r2SCAN predicts that V₉Mo₂ (space group C2/m) has a DOS within ~0.4 eV of EF of 1.300 states/eV per atom. r2SCAN+SOC predicts that W substituting for Ti in TiNb2Pt (space group P42/mmc) (1 in 8) has a DOS within ~0.4 eV of EF of 0.847 states/eV per atom.